Computed values

ZrGeSi2O8 (C2/m) by PBEsol → ε(0) 30.7
MgCdCl4, 2D sheet, at the lattice parameters of MgZnCl4 by PW91 → EA 3.66 eV
cubic perovskite caesium tin bromide, [110] axis strained uniaxially by -2% by PBE+D3(BJ) → V/N 39.4 Å3/atom
Sn2GeSi (Pmm2), (001) plane strained biaxially by +2%, remaining dimensions unchanged by PET-OMat-S (machine-learned potential) → frequency of the lowest Γ-point optical mode (negative values denote imaginary frequencies) 62.32 cm-1
diniobium pentoxide (Nb2O5) (Pmmn) by SevenNet-0 (machine-learned potential) → energy per atom referenced to the Cmmm structure -20.20 meV/atom
marcasite-type ruthenium diphosphide, [100] axis strained uniaxially by +3% by MACE-MPA-0+D3(BJ) (machine-learned potential) (remark: without LO-TO splitting) → maximum zone-center phonon frequency (no LO-TO splitting) 430 cm-1
NbW2MoS8 (P3m1), (0001) biaxial strain, ε = +2% by PBE+D3(BJ) → out-of-plane strain normal to (0001) -0.566 %
MnFePd3Ni3 (Amm2), -1.5% biaxial strain in the (001) plane by RPBE → magnetic moment per atom 1.21 μB per atom
MnFeGa4O8 (F-43m) by PBEsol (remark: not the ground state) → max. atomic spin moment m_s 4.364 μ_B
HfV2N3 (P-3m1) by SevenNet-l3i5 (machine-learned potential) → V/N 9.5 Å3/atom
cobalt monoaluminide (CoAl) (R-3m) by PBEsol → E_f -0.24 eV per atom [expt.: CoAl (cubic, Pm-3m): formation enthalpy -110.5 kJ/mol, or -0.5726 eV/atom (298 K)]
NaBSe2 (Amm2) by PBE → compression modulus 21 GPa